Q: What does BEEF-vdW give for the (001) surface of IrCo8 [I4/mmm] (7.0 Å film) (remark: doubtful: it includes the strain energy of another functional's geometry)?
A: The specific surface energy is 2.5 J/m^2.